First-principles data

PaPr₂Rb₂Se₆ (space group C2/m) by HSE06 (remark: 4f levels left out) → calculated energy gap 2.0 eV
F₅GeIn (space group Immm) by HSE06 → calculated energy gap 4.0 eV
AlAs₂CuNa₂ (space group Ibam) by HSE06 → calculated energy gap 1.4 eV
CaFeO₅Sb (space group C2/c) by r2SCAN+U → calculated energy gap 3.0 eV
Bi4HgSeS6 (space group C2/m) by HSE06 → calculated energy gap 1.5 eV
VZnZr₂ (space group P4/mmm) by r2SCAN → calculated energy gap 0.0 eV
CGeLa₂O₇ (space group P1̄) by HSE06 → calculated energy gap 6.2 eV
RbTlCoI4 (space group P21/m) by r2SCAN+U+rVV10 → calculated energy gap 2.4 eV
CeN₄NpSr₂ (space group P2/m) by HSE06 → calculated energy gap 0.9 eV
AcK₂PuSe₄ (space group P2/m) by r2SCAN+rVV10 → calculated energy gap 0.8 eV
Cs₄NaNp₃Se₈ (space group R3̄m) by r2SCAN+rVV10 → calculated energy gap 0.0 eV
Cl₁₂LiMn₅ (space group C2/m) by r2SCAN+U+rVV10 → calculated energy gap 0.1 eV
CuPd₂Se₄ (space group Fd3̄m) by HSE06 → calculated energy gap 0.0 eV
AgGaTe₄Zn₂ (space group I4̄2m) by HSE06 → calculated energy gap 1.7 eV
Br₃CuMn (space group P2₁/m) by HSE06 → calculated energy gap 3.3 eV
F₁₀PuRb₄ (space group C2/m) by r2SCAN+U → calculated energy gap 1.9 eV
AcBiCs₂Se₄ (space group P2/m) by HSE06 → calculated energy gap 2.3 eV
N₂NdPaSe (space group I4mm) by HSE06 (remark: 4f levels left out) → calculated energy gap 2.4 eV
KFeTiS3 (space group Cmcm) by HSE06 → calculated energy gap 1.1 eV
CsSe₃Te (space group P2₁/c) by HSE06 → calculated energy gap 1.3 eV
Ba₂LiNpO₆ (space group C2/m) by HSE06 → calculated energy gap 3.0 eV
BaNd2PdO5 (space group P4/mbm) by HSE06 (remark: 4f levels left out) → calculated energy gap 4.1 eV
Cm₂H₄Te (space group R3̄m) by r2SCAN → calculated energy gap 1.7 eV
Cl₂CrHg (space group C2/m) by HSE06 → calculated energy gap 2.7 eV
RbGdCl4 (space group P-1) by HSE06 → calculated energy gap 5.9 eV
AcNa₂NdTe₄ (space group P2/m) by HSE06 (remark: 4f levels left out) → calculated energy gap 2.0 eV
Ag₂HgSe₄Si (space group I4̄2m) by HSE06 → calculated energy gap 0.9 eV
CuI₄Li₂ (space group P4̄2m) by HSE06 → calculated energy gap 1.3 eV
CaMn₂O₆Y (space group Pmn2₁) by HSE06 → calculated energy gap 0.0 eV
Cs2RbAlSb2 (space group Ibam) by HSE06 → calculated energy gap 1.4 eV
Ca₃K₂O₁₀Si₃ (space group P1̄) by HSE06 → calculated energy gap 5.8 eV
BaAgCmSe₃ (space group Cmcm) by HSE06 → calculated energy gap 2.1 eV